First-principles data

Crystal; Symmetry; Theory; Result
GeH2F2; No. 42; rev-vdW-DF2; magnetic moment 0.00 μB per atom
AgPbI3; No. 162; r2SCAN+rVV10; formation energy -0.52 eV per atom